DFT results

ZnGe₂Se₃ [P3m1] was studied in HSE06 with spin-orbit coupling where it matters, where its electron effective mass m* equals 0.29 m0.
Pd₃SnH [Pm3̄m] was studied in DFT-r2SCAN, where its mass per unit volume equals 10.92 g/cm³, its energy relative to competing phases equals 28 meV/atom, its cohesive energy equals 3.95 eV/atom and its electronic DOS g(EF) equals 0.56 per eV per atom.
Within DFT-r2SCAN, Yb₃Ag₁₁ [Amm2] is found to have a compression modulus of 68 GPa.
Within r²SCAN+rVV10, LiAlF₄ [C2/c] is found to have a mass per unit volume of 2.66 g/cm³ and a cohesive energy of 5.15 eV/atom.
Within DFT-r2SCAN, MoSi [Pm3̄m] is found to have a mass per unit volume of 7.41 g/cm³, an energy relative to competing phases of 392 meV/atom, a cohesive energy of 5.19 eV/atom and an electronic DOS g(EF) of 1.15 per eV per atom.
DyPtGe [Pnma] was studied in DFT-r2SCAN, where its formation energy from the elements equals -1.25 eV/atom.
Within r²SCAN+rVV10, K₃Au₃BiSb [R3m] is found to have a magnetization M of 0.00 μ_B/atom.
Within DFT-r2SCAN, huntite-type YSc₃(BO₃)₄ is found to have a formation energy from the elements of -3.28 eV/atom.
LiAsTe2 [Cc] was studied in r²SCAN+rVV10, where its static εr equals 25.2.
AgZrTe5 [Cmcm] was studied in r²SCAN+rVV10, from the Fermi surface, where its mean intraband plasma frequency equals 3.41 eV.
Sc2TcAu [P4/mmm] was studied in DFT-r2SCAN, where its mass per unit volume equals 8.92 g/cm³, its energy relative to competing phases equals 11 meV/atom, its cohesive energy equals 5.03 eV/atom and its electronic DOS g(EF) equals 0.50 per eV per atom.
Tl₂BaSe₂ [R3̄m] was studied in r²SCAN+rVV10, averaged at 300 K, where its average hole effective mass equals 0.40 m0.
Within r²SCAN with independent particles and HSE06's gap, where absorption reaches 1 per μm, BaBC₃N₃ [R3̄c] (gap: HSE06, wavelength: 589, thickness: 500) (remark: by direct transitions alone, 0.05 eV above the indirect gap) is found to have a photon energy at which the absorption coefficient reaches 1 μm⁻¹ of 2.92 eV.
KCuO₂ [Cmcm] (temperature: 300) was studied in DFT-r2SCAN, where its r2SCAN BTE 4ph share of heat-carrying phonon scattering at T = 300 K equals 16 % and its phonon MFP at 50% of cumulative κL at 300 K from the Boltzmann transport equation with r2SCAN equals 8.0 nm.
Within DFT-r2SCAN, CsBiMo₂O₈ [Pccm] is found to have a minimum energy separation to the next conduction band for states near the CBM of 0.00 eV, a smallest separation ΔE_min to the next band for near-edge hole states of 0.49 eV, an energy separation between the CBM and the opposite-spin conduction band edge of 0.00 eV and an absolute VBM offset between spin channels of 0.00 eV.
Zr₂NbAu [P4₂/mmc] (wavelength: 633, thickness: 10) was studied in r²SCAN, for the best-conducting or the mean polarisation, where its lowest plasmon energy (best-conducting or mean polarization) equals 14.75 eV.